Simulation summary

## KCdAs (P6<sub>3</sub>/mmc)
DFT (r2SCAN) results
total magnetic moment per atom: 0.00 Bohr magnetons per atom